{"formula": "dried amorphous SiO2, with strained, exposed Si and 1.4 free OH per nm²", "case": "O atom (in CH3O; bonded to C, and to Si of the surface) of reacted SiPh(OMe)3 (split into C8H11O2Si (on O) and CH3O (on Si)), coverage 0.69 per nm²", "xc": "HSE06 ΔSCF on r2SCAN+rVV10 geometries", "remark": "not checked against measurements; one small patch, and a learned potential made the glass; the surface is metastable, as it has a lower form; other products may be lower", "core-level O 1s binding-energy shift (relative to O bonded to C and Si in gaseous SiPh(OMe)3) [eV]": -0.36}
{"formula": "W(110) surface carrying 7.1 adsorbed nitrogen atoms per nm², with no termination before adsorption", "case": "reaction N(g) → N(surface), A = 0.85 nm² per surface cell", "xc": "rev-vdW-DF2//r2SCAN+rVV10", "remark": "r2SCAN+rVV10 missed its lab check", "mean energy of reaction for building up this coverage from zero [eV]": -7.01}
{"formula": "amorphous indium gallium zinc oxide with an atomic ratio of In:Ga:Zn = 5:1:3", "case": "In atom (bonded to 6 O and 1 H; to 5 O without the defect; 1.92 Å from the defect) at an O vacancy holding one H (charge +1; as H on metal; the missing O was bonded to 2 In and 2 Zn; nearest metals In at 1.9 Å, Zn at 2.0 Å, Zn at 2.4 Å, In at 2.6 Å and Ga at 3.5 Å)", "xc": "HSE06 on r2SCAN geometries", "remark": "such values missed their lab check, which had only other elements; a learned potential made the glass", "¹¹⁵In NMR quadrupolar coupling parameter C_Q [MHz]": -166}
{"formula": "hexagonal La₂O₃", "case": "Ti substituting for La (Ti_La), spin-polarized, total moment 1 μB at charge state 0 and 0 μB at charge state -1, not the lowest-energy structure but a metastable one at charge state 0", "xc": "HSE06", "remark": "the spin is unsure; a lower electronic state was found; such values missed their lab check", "lattice relaxation energy in charge state 0, starting from the relaxed structure of charge state -1 [eV]": 1.13, "lattice relaxation energy in charge state -1, starting from the relaxed structure of charge state 0 [eV]": 1.46}
{"formula": "SiF₃/Ir(100)", "xc": "r2SCAN+rVV10//rev-vdW-DF2", "remark": "the same calculation in rev-vdW-DF2 missed its lab check", "energy of formation from HF(g), SiH₄(g) and H₂(g) [eV]": -5.71}
{"formula": "ordered Hf₀.₅Zr₀.₅O₂", "sg": "Pc, monoclinic", "case": "complex formed by Si substituting for Hf and an O vacancy defect (Si_Hf–Vac_O), polar orthorhombic phase, Hf and Zr in alternate (001) planes, charge -1, at a 3-fold site of O, C1 symmetry, atom: the defect's Si, with 2 O as neighbours", "xc": "r²SCAN", "Einstein wavenumber ν̃_E in the stiffest direction with the remaining atoms held fixed [1/cm]": 448, "ν̃_E (intermediate-stiffness axis, all other atoms fixed) [1/cm]": 425, "lowest vibrational wavenumber from the single-atom partial Hessian (all other atoms frozen) [1/cm]": 201}
{"formula": "o-HfO₂", "sg": "Pca2₁, orthorhombic", "case": "complex formed by Sc substituting for Hf and Si substituting for Hf (Sc_Hf–Si_Hf), charge 0, spin 1/2, about C1 symmetry, nucleus: Si with 6 O at 1.77 to 1.87 Å, part of the defect, 1.77 Å from the atom with the most spin", "xc": "PBEsol on HSE06 geometries", "remark": "a lower, rearranged state exists; the electron may be partly the host's own", "atomic spin population (Voronoi partitioning) [electrons]": -0.010}
{"formula": "adsorbed SiIOH splitting into adsorbed OH and SiI on tetragonal MoSi₂(110) with Mo/Si termination", "xc": "rev-vdW-DF2", "transition-state O–Si bond length for the bond being broken [Å]": 2.02, "imaginary frequency of the transition state (magnitude, rigid slab) [1/cm]": 66, "q_ads(TS), net Bader charge [e]": -0.78, "zero-point energy contribution to the forward activation barrier [eV]": -0.03}
{"formula": "reaction Ru(chd)(CO)3* + O* → Ru(cyclo[CH2CHCHCHCHCH])(CO)3* + OH* on Ru(10-15)", "case": "chd: 1,3-cyclohexadiene", "xc": "harmonic transition-state theory on rev-vdW-DF2", "remark": "this method missed its lab check on barriers; the barrier may be far too high, as the path may not begin at the reactant's lowest pose", "log₁₀(k1/s⁻¹), forward step, per site with θ = 1 for each adsorbed reactant, T = 200 °C": -5.1, "log₁₀(k1/s⁻¹), forward step, per site with θ = 1 for each adsorbed reactant, T = 300 °C": -2.1, "log₁₀(k1/s⁻¹), forward step, per site with θ = 1 for each adsorbed reactant, T = 400 °C": 0.1}
{"formula": "amorphous indium gallium zinc oxide with an atomic ratio of In:Ga:Zn = 5:1:6", "case": "Ga atom (bonded to 4 O at 1.79 to 1.95 Å), undefected host, quenched structure no. 6", "xc": "r2SCAN with semicore states", "remark": "such values missed their lab check; a learned potential made the glass", "⁷¹Ga quadrupolar coupling constant C_Q [MHz]": 23.0}
{"formula": "β-Si₃N₄(10-10) with NH₂ and NH coverages of 4.5 and 4.5 nm⁻²", "case": "band of the Hf-N stretch of N bonded to two C and Hf (mixed with the rock of CH3 bonded to N; 2 modes per cell) at the reacting site after the step N-H* + Hf(NMe2)4 → N-Hf(NMe2)3* + HNMe2, A_cell = 1.3 nm²", "xc": "PBEsol", "remark": "such values missed their lab check in r2SCAN+rVV10; the product may have lower forms; less sure, as it couples to atoms that were held", "intensity-weighted ⟨ν̃_harm⟩ [1/cm]": 509}
{"formula": "model 2 of the amorphous SiO₂/amorphous InGaZnO₄ heterostructure", "case": "In atom (bonded to 5 O at 2.07 to 2.26 Å and 1 Cl at 2.61 Å; bonded to the added Cl; 1.8 Å into the amorphous InGaZnO4 from the interface) at an O vacancy with added 2 Cl (charge 0; 1.9 Å into the amorphous InGaZnO4 from the interface) in a stack", "xc": "HSE06", "remark": "one small model of the interface; includes a wider rearrangement of the stack", "q_In (IAO, ground state) [e]": 1.20}
{"formula": "non-crystalline GeS₂", "case": "reaction Ge-S + H2S → Ge-SH + H-S of one molecule with one Ge-S bond, one representative site, d(Ge–S) = 2.21 Å, ∠Ge–S–Ge = 98°, attacked Ge bound to 4 S, leaving S to 2 Ge", "xc": "r2SCAN+rVV10", "remark": "not checked against measurements; a learned potential made the glass", "energy of the molecular precursor state relative to the gas-phase molecule plus the empty glass [eV]": 0.32}
{"formula": "zirconium incorporated at one Al lattice site 1.1 Å beneath the Al₃Ti(110) surface (Al-terminated)", "xc": "BEEF-vdW on rescaled rev-vdW-DF2 geometries", "remark": "the same calculation in rev-vdW-DF2 missed its lab check on pure metals", "E_sub (Zr replacing Al, solid Zr and Al as references) [eV]": 0.48, "energy of segregation from the corresponding site 4.0 Å deep to this site (negative if favorable) [eV]": 0.00}
{"formula": "diamond-cubic Ge", "sg": "Fd-3m", "case": "interstitial H, at the measured lattice, charge 0, spin 1/2, about D3d symmetry, nucleus: Ge with 1 H at 1.68 Å and 3 Ge at 2.41 to 2.42 Å, with the most spin, mean of 2 alike", "xc": "DD-PBE0 on HSE06 geometries", "remark": "this charge is never the stable one; probably depends on the cell's size; the isotropic part lacks core polarization", "isotropic ⁷³Ge hyperfine constant [MHz]": -33.7, "anisotropic ⁷³Ge hyperfine coupling constant b (A∥ = a + 2b) [MHz]": -4.36}
{"formula": "Zn_i in amorphous Y₂O₃", "case": "averaged over the lowest-energy site in each cell", "xc": "r²SCAN", "remark": "not checked against measurements; a learned potential made the glass", "charge-state transition level (2+/0) referenced to the VBM [eV]": 2.89}
{"formula": "monoclinic ZrO₂", "case": "complex formed by Cl substituting for O and La substituting for Zr (Cl_O–La_Zr), charge +1, spin 1/2, on the O site with 3 Zr at a mean 2.09 Å, about C1 symmetry, nucleus: O with 3 Zr at 2.03 to 2.18 Å, 2.65 Å from the atom with the most spin", "xc": "DD-PBE0 on HSE06 geometries", "remark": "this charge is never the stable one", "isotropic hyperfine parameter a for ¹⁷O [MHz]": -7.69, "¹⁷O dipolar hyperfine coupling T (A∥ = a_iso + 2T) [MHz]": -8.10, "¹⁷O quadrupole coupling constant [MHz]": -0.82, "atomic spin population (Voronoi partitioning) [electrons]": 0.046}
{"formula": "fluorinated rutile SnO₂ (110) facet with 9.3 × 10¹⁴ F atoms/cm²", "case": "reaction Sn(CH3)3* + F* → Sn vacancy + SnF(CH3)3(g) at a top Sn atom (originally bonded to 5 O and 1 F), A = 1.29 nm² per surface cell", "xc": "HSE06-D3(BJ)//r2SCAN+rVV10", "remark": "not checked against measurements; a state may be metastable; sensitive to the slab's thickness", "energy required for desorption of the etch product [eV]": 2.51}
{"formula": "(111) SrTiO₃/BaZrO₃ perovskite SL", "case": "repeat unit of 1 then 1 cation planes, zero applied stress, P1 symmetry, axes a ≤ b ≤ c of the pseudocubic cell", "xc": "PBEsol", "remark": "the same calculation in PBEsol on the r2SCAN+rVV10 structure missed its lab check; its symmetry isn't settled", "high-frequency dielectric constant along a": 5.51, "high-frequency dielectric constant along b": 5.51, "optical dielectric constant along the c axis": 5.55}
{"formula": "short-circuited metal-insulator-metal stack (metal: Mo(110), insulator: wurtzite Al₀.₆₇Sc₀.₃₃N(0001))", "case": "8 cation planes thick, ordered alloy with zigzag chains of the rarer cation, bcc Mo strained to fit the film, abrupt single-domain model, with Nb in place of the metal of the electrode's first plane at its top interface", "xc": "PBEsol on r2SCAN+rVV10 geometries", "remark": "not checked against measurements", "ΦBn(P↑) − ΦBn(P↓), averaged over both interfaces [eV]": 0.11, "net energy change on reversing the polarization from down to up [J m-2]": 0.39}
{"formula": "AlN", "case": "K substituting for Al (K_Al), charge -1, spin 1/2, about Cs symmetry, nucleus: N with 3 Al at 1.88 to 1.91 Å and 1 K at 2.29 Å, with the most spin", "xc": "r2SCAN on HSE06 geometries", "remark": "in a test radical the isotropic part was over 25% off the all-electron value", "isotropic ¹⁴N hfcc [MHz]": 45.2, "dipolar hyperfine coupling T of ¹⁴N (A∥ = A_iso + 2T) [MHz]": 36.3}
{"formula": "clean Si(100)-p(2×2) with buckled dimers", "case": "C atom (in C5H7O; bonded to 3 H and C; one of 2 alike) of reacted acetylacetone (enol) (split into C5H7O (on Si) and OH (on Si)), areal coverage of 0.85 per square nanometer", "xc": "r2SCAN ΔSCF on r2SCAN+rVV10 geometries", "remark": "not checked against measurements; other products may be lower; less sure, as electrons probably drifted into a level that the hole pulls down", "C 1s BE shift relative to the free Hacac molecule (C bonded to 3 H and C), 2-atom average [eV]": -0.88, "final-state (screening) part of the C 1s shift (relative to C bonded to 3 H and C in gaseous Hacac, a mean over 2 such atoms) [eV]": -2.07}
{"formula": "C", "sg": "Fd-3m", "case": "Ir on C's site, net spin 1 μB at charge 0 and 0 μB at charge -1", "xc": "DD-r2SCAN", "remark": "such barriers missed their lab check, and real ones can be far lower", "nonradiative electron capture barrier in the Marcus approximation, charge state 0 before capture [eV]": 0.69}
{"formula": "a-Ga-Zn-O (cation ratio Ga:Zn = 5:1)", "case": "O atom (bonded to 3 Ga and 1 Zn; 3.33 Å from the defect) at interstitial H (charge +1; as a hydroxyl; nearest metals Ga at 2.3 Å, Zn at 2.4 Å, Zn at 2.8 Å, Ga at 3.0 Å and Ga at 3.3 Å)", "xc": "LAK on r2SCAN geometries", "remark": "such values missed their lab check; a learned potential made the glass", "C_Q(¹⁷O) [MHz]": -1.90}
{"formula": "5-coordinate surface site on α-AlF₃(01-12)", "case": "ligand transfer F* + BCl3 → Cl* + BFCl2, which hands Cl to a top Al atom (originally bonded to 5 F), A = 1.92 nm² per surface cell", "xc": "r2SCAN+rVV10", "remark": "not checked against measurements; the ligand ends on another atom", "ΔE_rxn from the most strongly bound state found to the separated products [eV]": 1.23}
{"formula": "cubic Dy₂O₃", "case": "Ca substituting for Dy (Ca_Dy), lattice site of multiplicity 8 and Wyckoff letter a, bonded to 6 O, bond lengths averaging 2.28 Å", "xc": "HSE06", "Ca displacement from the ideal lattice site, charge state +1 [Å]": 0.10}
{"formula": "pristine Al(111)", "case": "ordered monolayer of the phosphonic acid C11H25O4P (R-PO(OH)2 → RPO3H* + ½ H2, R = 11-hydroxyundecyl), molecules packed at 3.63 per nm², 1 to a cell", "xc": "optB88-vdW on rev-vdW-DF2 geometries", "remark": "this kind of calculation missed its lab check; such changes were mostly too negative; noisy by about 0.05 eV; a thicker slab binds a little more weakly", "Φ_coated − Φ_uncoated [eV]": -0.80}
{"formula": "reaction Mo(CH2CHCH2)Cp(CO)2* + O* → Mo(cyclo[CCHCHCHCH])(CH2CHCH2)(CO)2* + OH* on Mo(110) precovered with 9.1 O per nm²", "case": "lateral cell area: 1.75 nm²", "xc": "RPBE//rev-vdW-DF2", "remark": "the clean surface's cell may differ in width", "transition-state energy relative to that on the clean surface, both referenced to the gas phase [eV]": 3.17}
{"formula": "solid Fe(C5H4I)(C5H5) (C5H4I has SMILES Ic1cc[cH-]c1)", "case": "molecular crystal, space group Pc, 4 formula units per primitive cell", "xc": "rev-vdW-DF2", "remark": "this method missed its lab check on differences between like compounds; this functional's sublimation energies depend on the pseudopotentials", "energy of sublimation in the static-lattice approximation [kJ/mol]": 93.4, "molar sublimation enthalpy Δ_subH_m(298 K) [kJ/mol]": 88.7, "cohesive energy of the crystal relative to unrelaxed molecules [kJ/mol]": 94.2, "energy change on relaxing an isolated molecule from its crystal geometry [kJ/mol]": -0.8}
{"formula": "Re_Hf in a-Hf₄₁Si₁₁N₄₈", "case": "mean value over the sites sampled", "xc": "PBEsol on r2SCAN geometries", "remark": "not checked against measurements; a learned potential made the glass; some hops don't start from their lowest state; sites were chosen for an easy hop of the host's atom", "vacancy binding energy, Eb, with a neighbouring Hf vacancy (positive if attractive) [eV]": -0.49}
{"formula": "Ni₂AuSn₄", "sg": "R-3m, rhombohedral", "xc": "r2SCAN + SOC", "remark": "not checked against measurements", "aa component of the squared intraband plasma frequency, (ħω_p,aa)² [eV²]": 40.6, "cc component of the squared intraband plasma frequency, (ħω_p,cc)² [eV²]": 16.5}
{"formula": "MoC", "sg": "P-6m2, hexagonal", "case": "Ga substituting for C (Ga_C), rich limits from the elemental reference phases or the onset of spontaneous vacancy formation, neglecting secondary compound phases", "xc": "RPBE on r2SCAN geometries", "remark": "not checked against measurements", "Ga impurity formation energy in the Mo-rich limit, referenced to bulk Ga [eV]": 4.49, "Ga impurity formation energy in the C-rich limit, referenced to bulk Ga [eV]": 4.86}